Calculated properties

* InB₃P₂Sb₂ (Pm): PBE heat of formation 0.16 eV per atom
* ScMgSe₂I (I-4m2): PBEsol heat of formation -1.22 eV per atom